First-principles data

rhombohedral S3 Se1 Te1 Zn5 [R3m, No. 160] by PBEsol (remark: doubtful: the gap is so narrow that the bands may be inverted) → mh* (harmonic average over directions) 0.245 m₀
K2SbBr5 [C2] by rMS-RPBEl → mh* (harmonic average over directions) 1.928 m₀